Q: What does optPBE-vdW give for As₂CaCo₂ (100) (No. 129) (8.1 Å film) (remark: doubtful: it includes the strain energy of another functional's geometry)?
A: The surface energy is 0.9 J/m2.

Q: What does DFT (r2SCAN) give for Ge₆Nb₂Ta (001) (No. 21) (20.2 Å film)?
A: The surface energy is 1.8 J/m2.

Task: estimate the rMS-RPBEl result for AuBiSn₂ (11-20) (No. 166) (8.5 Å film) (remark: doubtful: it includes the strain energy of another functional's geometry).
Answer: surface energy 0.4 J/m2

Q: What does r2SCAN+D4 give for the (010) surface of Sr5AgO6 (C2/m) (15.8 Å film)?
A: The surface energy is 1.2 J/m2.

Q: What does vdW-DF-cx give for CuPdScSn (110) (No. 216) (9.1 Å film) (remark: doubtful: it includes the strain energy of another functional's geometry)?
A: The surface energy is 1.5 J/m2.

Q: What does hybrid DFT (HSE06) give for CuPdSc₂ (110) (No. 123) (4.6 Å film) (remark: doubtful: it includes the strain energy of another functional's geometry)?
A: The surface energy is 1.2 J/m2.

Task: estimate the DFT (r2SCAN) result for Cu₂LaO₄Y (11-20) (No. 164) (9.2 Å film).
Answer: surface energy 0.9 J/m2

Task: estimate the r2SCAN+rVV10+SOC result for Pb₄S₂Se₃Sn (010) (No. 8) (6.4 Å film) (remark: doubtful: it includes the strain energy of another functional's geometry).
Answer: surface energy 0.5 J/m2

Task: estimate the DFT (r2SCAN) result for Ge₂Pt (110) (No. 58) (12.7 Å film).
Answer: surface energy 1.0 J/m2

Q: What does HISS give for Br₅CsMgRb₂ (100) (No. 71) (5.2 Å film) (remark: doubtful: it includes the strain energy of another functional's geometry)?
A: The surface energy is 0.1 J/m2.

Q: What does r2SCAN+rVV10 give for Co₂Rb₂RhS₄ (110) (No. 69) (9.8 Å film) (remark: doubtful: it includes the strain energy of another functional's geometry)?
A: The surface energy is 0.9 J/m2.

Q: What does MACE-MPA-0 (machine-learned potential) give for Ni₄Pd₄Rh (110) (No. 139) (5.6 Å film)?
A: The surface energy is 1.6 J/m2.

Q: What does SevenNet-l3i5 (machine-learned potential) give for Ag₂Pd₇ (10-11) (No. 162) (10.6 Å film)?
A: The surface energy is 1.3 J/m2.

Q: What does r2SCAN+D3(BJ)+SOC give for Ni3Ti-type Pt₃Zr (0001) (11.5 Å film) (remark: doubtful: it includes the strain energy of another functional's geometry)?
A: The surface energy is 2.5 J/m2.

Task: estimate the EAM (force field) result for Cu₂Ti (100) (No. 63) (7.9 Å film).
Answer: surface energy 1.6 J/m2

Task: estimate the hybrid DFT (HSE06) result for Ga-III (001) (11.2 Å film) (remark: doubtful: it includes the strain energy of another functional's geometry).
Answer: surface energy 0.5 J/m2
Measurements on Ga (Cmce) find a mean surface energy of 0.77 J/m² (293 K).

Task: estimate the SevenNet-0 (machine-learned potential) result for GeOZr₃ (100) (No. 63) (5.3 Å film).
Answer: surface energy 1.6 J/m2

Q: What does DFT (r2SCAN) give for BaITe (010) (No. 71) (6.5 Å film)?
A: The surface energy is 0.1 J/m2.

Task: estimate the PET-OMat-S (machine-learned potential) result for the (10-10) surface of Au2Cu3In (P-62m) (4.2 Å film).
Answer: surface energy 1.0 J/m2

Task: estimate the HSEsol result for the (100) surface of LaCuCoP2 (I-4m2) (3.9 Å film) (remark: doubtful: it includes the strain energy of another functional's geometry).
Answer: surface energy 1.2 J/m2

Task: estimate the MACE-MPA-0 (machine-learned potential) result for the (101) surface of IrNiSn4 (P4/mmm) (14.5 Å film).
Answer: surface energy 0.6 J/m2

Q: What does MACE-MPA-0 (machine-learned potential) give for ScW (001) (No. 129) (22.5 Å film)?
A: The surface energy is 0.8 J/m2.

Q: What does DFT (LDA) give for AuCsS (010) (No. 63) (8.4 Å film)?
A: The surface energy is 0.3 J/m2.

Task: estimate the DFT (r2SCAN) result for Cl₆HgK₂Mn (110) (No. 2) (14.4 Å film) (remark: not the ground state).
Answer: surface energy 0.1 J/m2